Computed values

the gas-phase dissociation PCl2(OtBu) → PCl2 + OtBu by PBE0-D3(BJ)//ωB97X-D3(BJ) (remark: not checked against measurements) => bond dissociation energy (BDE) at 0 K 3.49 eV
amorphous In-Ga-O with In:Ga = 1:1, O atom (bonded to 1 In and 2 Ga; to 2 In and 2 Ga without the defect; 3.32 Å from the defect) at interstitial H (charge -1; as H on metal; nearest metals Ga at 1.7 Å, In at 2.0 Å, Ga at 3.3 Å, In at 3.3 Å and In at 3.4 Å) by r2SCAN meta-GGA (remark: such values missed their lab check; a learned potential made the glass; usually not the lowest form at this charge) => ¹⁷O C_Q -2.94 MHz, EFG tensor asymmetry 0.85